crystal, case, theory, remark, result
"methylated amorphous SiO2 (a model of SiOCH), with 2.8 Si-CH3 and 1.4 OH per nm², carrying the product of O-H* + Ru(EtCp)(dmpd) → O-Ru(EtCp)* + Hdmpd", "reaction Ru(EtCp)* + H2 → RuH(EtCp)* + H* (with that H on an atom that held the fragment), 10 Pa gas pressure, 1.45 nm² cell", transition-state theory on HSE06-D3(BJ)//r2SCAN+rVV10, "not checked against measurements; one patch of a glass that a learned potential made; the precursor's own reaction is doubtful; the product can fall back, so it assumes a further step that takes 1 s; the slab may have a lower form", "log10(r_net / s⁻¹) per site at 150 °C, competing reactions neglected -14.9; log10(r_net / s⁻¹) per site at 250 °C, competing reactions neglected -14.0; log10(r_net / s⁻¹) per site at 350 °C, competing reactions neglected -13.4; log10(r_net / s⁻¹) per site at 450 °C, competing reactions neglected -13.0"
a-Al₂O₃ with an OH site density of 7.2 sites/nm², "reaction [C5H7O2]* + Hf(NMe2)4 → NMe2* + [C5H7O2]Hf(NMe2)3* (Hf(NMe2)4 = tetrakis(dimethylamido)hafnium) at a full inhibitor layer of acetylacetone (enol) (bound by Hacac + OH* → C5H7O2* + H2O; 3.6 per nm²), 10 Pa gas pressure, 1.11 nm² cell", transition-state theory on r2SCAN+rVV10, "not checked against measurements; a higher saddle may lie on the way; from a constrained structure, not a true saddle; one patch of a glass that a learned potential made; the product can fall back, so it assumes a further step that takes 1 s; the slab has a lower form; with estimated vibrations", "log10(r_net / s⁻¹) per site at 150 °C, competing reactions neglected -21.6; log10(r_net / s⁻¹) per site at 250 °C, competing reactions neglected -21.0; log10(r_net / s⁻¹) per site at 350 °C, competing reactions neglected -20.6"
bare TiN(100), "reaction Ru(tmm)(CO)3 → Ru(tmm)(CO)2* + CO* (Ru(tmm)(CO)3 = tricarbonyl(trimethylenemethane)ruthenium) at a full inhibitor layer of trichloro(propyl)silane (bound by Si(nPr)Cl3 → SiC3H7Cl2* + Cl*; 1.7 per nm²), 1.78 nm² cell, gas at 10 Pa", transition-state theory on optB88-vdW//r2SCAN+rVV10, "not checked against measurements; from a constrained structure, not a true saddle; the product can fall back, so it assumes a further step that takes 1 s; with estimated vibrations", "log10(r_net / s⁻¹) per site at 150 °C, competing reactions neglected -6.4; log10(r_net / s⁻¹) per site at 250 °C, competing reactions neglected -7.5; log10(r_net / s⁻¹) per site at 350 °C, competing reactions neglected -8.5"
a-HfO₂ with an OH site density of 6.7 sites/nm², "reaction [C4H9O3P]H* + MoCl5 → [C4H9O3P]MoCl4* + HCl at a full inhibitor layer of butylphosphonic acid (bound by BuPO3H2 + OH* → PC4H10O3* + H2O; 3.3 per nm²), less one molecule per cell,, 10 Pa gas pressure, 1.19 nm² cell", transition-state theory on rev-vdW-DF2//r2SCAN+rVV10, "not checked against measurements; from a constrained structure, not a true saddle; one patch of a glass that a learned potential made; the true top may be higher; with estimated vibrations", "log10(r_net / s⁻¹) per site at 250 °C, competing reactions neglected -7.3; log10(r_net / s⁻¹) per site at 400 °C, competing reactions neglected -6.1; log10(r_net / s⁻¹) per site at 550 °C, competing reactions neglected -5.4"